First-principles data

| crystal | system | functional | remark | shortest bond from adsorbate O to surface Cu [Å] |
|---|---|---|---|---|
| H2O2 adsorbed on bare Cu(111) | coverage 1.14 per nm², intact | rev-vdW-DF2 | at best metastable, as a reacted form is lower in r2SCAN+rVV10 | 2.23 |